Calculated properties

| formula | system | theory | remark | result |
|---|---|---|---|---|
| W vacancy (V_W) close to the interface between amorphous HfO2 and the underlying monolayer WS2 | 3.1 Å deep in single-layer WS2 (interface 2), S-coordinated site, CN = 6 | HSE06+D3(BJ) | one site in one model; a broken-symmetry spin state | total spin moment in charge state +4 0.00 μB; shortest S···S separation across the vacancy, charge state +4 2.84 Å; highest Hirshfeld atomic spin density, on S, q = +4 0.48 μB |
| amorphous In-Ga-Zn oxide (In:Ga:Zn = 1:4:1) | O atom (neighbours Ga at 1.79 Å (which has 4 O), Ga at 1.88 Å (5 O), Ga at 2.21 Å (5 O); 3.57 Å from the defect) at an O vacancy (charge +2; the missing O was bonded to 1 In, 2 Ga and 1 Zn; nearest metals In at 2.4 Å, Ga at 2.5 Å, Zn at 2.7 Å, Ga at 2.8 Å and Zn at 3.2 Å), 1 eV broadening, energy scale calibrated to ZnO's measured peak | LAK with a full core hole on r²SCAN geometries | such values missed their lab check; a learned potential made the glass; includes a lasting rearrangement of the glass | onset energy of the oxygen K-edge NEXAFS spectrum at the 0.25 Mb level 531.87 eV; centroid energy of the O K-edge absorption spectrum between 528 and 548 eV 538.76 eV; photon energy of the 1st of 3 absorption maxima at the oxygen K edge 534.0 eV; hν at the 2nd of 3 O K-edge absorption maxima 538.5 eV; position of the 3rd of 3 oxygen K-edge X-ray absorption peaks 542.8 eV |
| Zn at the Σ5(001) twist GB in fcc Ir | on Ir sites, solute coverage 2.71 atoms/nm² | LAK + Landauer transport | the same calculation in r2SCAN missed its lab check on pure metals' clean boundaries; may not be converged | solute contribution to the specific grain boundary resistance 0.222 fΩ m²; Sharvin-corrected specific resistance 0.845 fΩ m²; 1 − T̄ (T̄ = mean electron transmission probability) 62.7 %; areal Landauer conductance 0.7421 ×10¹⁵ S/m² |
| low-cristobalite SiO2(101) (single-silanol coverage: 4.9 nm⁻²) | band of the bend of OH bonded to Hf and Si (one mode per cell) at the reacting site after the step Si-O-H* + HfCl4 → Si-O-HfCl3* + HCl (earlier: SiCl4 binds at O-H and loses Cl as HCl, then H2O replaces the grafted group's Cl with OH, releasing HCl (three times)), cell area 1.6 nm² | GGA-PBEsol | not checked against measurements; the product may have lower forms | absolute IR intensity A per cell (E-field perpendicular to the surface) 230 km/mol |
| wurtzite Zn0.67Mg0.33O(0001) sandwiched between short-circuited Ti(0001) electrodes | 8 cation planes across the film, ordered cation sublattice with zigzag chains of the minority species, film's in-plane lattice imposed on hcp Ti, no domain walls | PBEsol with a finer k-mesh on r²SCAN+rVV10 geometries | the same calculation in HSE06 missed its lab check; an electrode reconstructed; an interface reacted; a band edge is near the Fermi level in r2SCAN+rVV10, so carriers may spill into the film | electron SBH at the interface on the tail side of the polarization vector -0.56 eV; n-type SBH (polarization into the interface) -0.38 eV; Φ_p (P pointing away from the interface) 2.17 eV; hole Schottky barrier height with polarization pointing toward the interface 2.00 eV |
| 3-layer stack of MoSi2N4 in AbBcBbA BcCaCcB AbBcBbA stacking | anion positions in capital letters, lowest atomic plane first | optB86b-vdW | not checked against measurements; this method probably binds layers somewhat too strongly | interlayer binding energy E_b per interface 26.86 meV/Å² |
| ML GaSe atop polar ML CuBiP2Se6 | √3×√3 on 1×1, 30° twist, polar layer lattice-matched by strain, its polarization P directed toward GaSe, contact at its Cu-side surface | rev-vdW-DF2 | not checked against measurements; sensitive to the choice of valence shells | layer-layer binding energy 16.81 meV/Å²; vdW gap d_vdW (atomic plane to atomic plane) 3.180 Å |
| antipolar orthorhombic Pbca HfO2 with a strontium cation fraction of 6.25% and a compensating oxygen-vacancy concentration of 3.12% of O sites | on a (111) polar-phase template at +2% epitaxial strain, in its own energetically favored orientation, one Hf30Sr2O62 quasirandom configuration | HSE06 on r²SCAN+rVV10 geometries | not checked against measurements; the polar phase is strongly distorted | energy difference from the polar Pca2_1 film, E − E_film(Pca2_1) -10.2 meV per formula unit |